Calculated properties

Q: What does r2SCAN+U give for Cd1 Ni2 O6 Te1 (R3, rhombohedral)?
A: The density is 6.66 g/cc and the energy above the convex hull of competing phases is 8 meV atom⁻¹.

Task: estimate the r²SCAN result for Ag3Ga(PO4)2 (C2/m).
Answer: density 5.86 g/cc, energy above the convex hull of competing phases 14 meV atom⁻¹ and cohesive energy of the solid 4.61 eV atom⁻¹

Task: estimate the r2SCAN+rVV10 result for dialuminum triselenide (Cc, monoclinic).
Answer: density 3.90 g/cc and cohesive energy of the solid 4.11 eV atom⁻¹
In experiments on it, the density is 3.91 g/cm³ (monoclinic). In experiments on Al2Se3 (phase not stated), the cohesive energy is 3.93 eV per atom (heats of formation).

Q: What does GGA-PBEsol give for Pt3 Rh13 (Amm2, orthorhombic)?
A: The density is 14.48 g/cc, the energy above the convex hull of competing phases is 2 meV atom⁻¹ and the electronic DOS g(E_F) is 1.34 per eV per atom.